Within DFT (r2SCAN), Mn2AsP in P-6m2 is found to have an in-plane strain for the best simple symmetry-conserving match to (111)-oriented GaAs of 12.4 %.